Simulation summary

When hexagonal CrNb₃S₆ (P6₃22) (magnetic ordering: ferromagnetic) is calculated with DFT (PBE), the DOS near EF (about ±0.4 eV) is 0.216 states/eV per atom, the electron spin polarization in an energy window around EF is 69.33 % and the maximum spin magnetic moment on a single atom is 3.006 μ_B.

We ran DFT (r2SCAN) on cubic ScRh₃C (Pm-3m) and found that its volume is 13.5 Å³/atom.